Computed values

In4NiPt2 (10-11) surface in R-3m, rhombohedral, 10.9 Å film | PBEsol | surface formation energy 0.87 J m-2
ordered PbSnS1.5Te0.5 in Amm2, orthorhombic | rVV10 | heat of formation -0.54 eV atom⁻¹
C2F6O6S2Zn in R-3, rhombohedral, 2D slab, 2 layers | LDA | calculated band-gap energy 5.92 eV
Ti2FePt in P4/mmm, (110) surface, 6.0 Å film | PBEsol | surface formation energy 2.30 J m-2
LuO2 (010) surface in C2/m, monoclinic, 3.6 Å film | optB88-vdW (remark: doubtful: it includes the strain energy of another functional's geometry) | surface formation energy 1.54 J m-2
Ca2YZn3, thin film exposing the (110) face, about 8 Å thick, with Mg for the outermost Ca | HSE06 | calculated band-gap energy 0.00 eV
Mo2S3Se3Ti in Cm, monoclinic, P substituting for S (PS) (next to 1 Mo and 2 Ti), 1 in 9 | rVV10 | electronic density of states near the Fermi level (within about 0.4 eV) 0.398 states/eV per atom
Br4Cl2Rb2Te (101) surface in I4/m, tetragonal, 6.1 Å film | HSEsol+SOC | EA 3.74 eV
CuHfTi, thin film exposing the (110) face, about 11 Å thick | HSE06 | electronic density of states near the Fermi level (within about 0.2 eV) 0.761 states/eV per atom
monoclinic P2W (100) surface, 11.1 Å film | r²SCAN+SOC | electronic density of states near the Fermi level (within about 0.2 eV) 0.397 states/eV per atom
Ga2PBi in I-42d, neutral P-on-Bi antisite, 32-atom cell | HSEsol | calculated max. energy gap near EF 0.380 eV | calculated energy gap between occupied and unoccupied states 0.380 eV
ordered Mg0.8Cd0.2Te (11-20) surface in R3m, rhombohedral, 6.8 Å film | r²SCAN | calculated min. direct gap 2.645 eV
GeMn (10-10) surface in P6/mmm, hexagonal, 7.2 Å film | HISS | electronic density of states near the Fermi level (within about 0.2 eV) 0.363 states/eV per atom | spin polarization ratio near the Fermi energy -28.76 % | max. atomic spin moment ms 4.007 μB
HfIrRh2 in P4/mmm, tetragonal, neutral Rh-on-Hf antisite defect (RhHf), 32-atom cell, from the pure elements | LDA | defect formation energy 3.39 eV
BaO6V2 (010) surface in C2/m, monoclinic, 7.5 Å film | HISS | EA 3.23 eV
F6OsRb2 (111) surface in Fm-3m, cubic, 14.9 Å film | r²SCAN+D3(BJ)-ATM (remark: doubtful: the run may have ended in a false, metastable or unconverged electronic or spin state) | calculated band-gap energy 0.00 eV
GaIrSc (10-10) surface in P-62m, hexagonal, 18.2 Å film | TASK | E_vac − EF 2.95 eV
GeWZr in Pnma, orthorhombic, neutral He interstitial defect (He_i), 24-atom cell, from the pure elements | PBEsol | defect formation energy 4.09 eV
CrPPd5 in P4/mmm, tetragonal, neutral P-site vacancy (VP), 28-atom cell | LDA | electronic density of states near the Fermi level (within about 0.4 eV) 0.815 states/eV per atom | spin polarization ratio near the Fermi energy 59.56 % | net magnetic moment of the simulation cell (spin only) 10.92 μB | max. atomic spin moment ms 2.746 μB
A15 Ta3Au in Pm-3n, Ge substituting for Au, 1 in 8 | PET-OMat-S (machine-learned potential) | substitutional energy -0.59 eV
La4O12Zr3 in R-3, rhombohedral, Cl substituting for O (ClO) (4-fold site), 1 in 24 | r²SCAN (remark: doubtful) | net magnetic moment of the simulation cell (spin only) 0.999 μB
BaO8Si2U in Cmcm, orthorhombic, neutral O interstitial (O_i), 24-atom cell | HSE06 | calculated max. energy gap near EF 2.053 eV | calculated energy gap between occupied and unoccupied states 1.397 eV | max. atomic spin moment ms 1.310 μB
CoSn4 (001) surface in I41/acd, tetragonal, 11.5 Å film | PBEsol | calculated band-gap energy 0.00 eV
Lu2O3 (0001) surface in R-3c, rhombohedral, 9.8 Å film | r²SCAN | calculated band-gap energy 2.40 eV; vs measured: bulk Lu2O3 (cubic, Ia-3): band gap 5.8 eV